Compound  Case  Functional  Remark  Thermodynamic charge-state transition energy (+2/+1) measured from the valence band top of amorphous InGaZn4O7 [eV]
oxygen vacancy near the a-HfO2/a-InGaZn4O7 interface  0.9 Å into the amorphous InGaZn4O7 from interface 2, at a site bonded to 1 Hf + 1 In + 2 Zn  HISS  one site in one model; a nearby site is lower; a lower state of another sort isn't counted; not converged with the cell's size; a lower structure may be missing; the same calculation in HSE06 missed its lab check  2.06
near-interfacial V_O defect with one S atom added, a-Al2O3 on a-InGaZn4O7  0.2 Å into the amorphous Al2O3 from interface 1  r²SCAN  one site in one model; a metastable level in HSE06; the glass itself may hold the carrier; the same calculation in HSE06 missed its lab check  0.71